First-principles data

Q: What does DFT-PBE give for ordered Ta0.5Nb0.5W6 (space group Cmmm)?
A: The energy of mixing from NbW6 and TaW6 in the Fmmm structure is -0.260 meV/atom.